Calculations on the C_Si defect near the polar-face SiO2/4H-SiC interface (2.3 Å into the amorphous SiO2 from interface 2, the C face, (000-1), of 4H-SiC against SiO2, at a site bonded to 4 O) with TASK (remark: one site in one model; includes a wider rearrangement of the stack; the same calculation in HSE06 missed its lab check) yield a +1/0 CTL referenced to the 4H-SiC VBM of 0.17 eV.